Calculated properties

- Cs2H2SSe [Pm], fixed Rb2H2SSe cell: rSCAN calculated direct gap E_g,dir 3.368 eV
- Pb6SSeTe4 [P3m1]: rVV10 Hill-averaged shear modulus G_H 24.93 GPa, E_VRH 62.86 GPa, elastic modulus C11 75.37 GPa, elastic modulus C12 22.57 GPa, elastic modulus C13 33.84 GPa
- AgCuZnGeTe4 [I-4], -0.75% biaxial strain parallel to (001): HSE06 (remark: doubtful) calculated E_g 0.43 eV
- Sc2RuPd [P4/mmm]: PBEsol cell volume per atom 16.6 Å³ per atom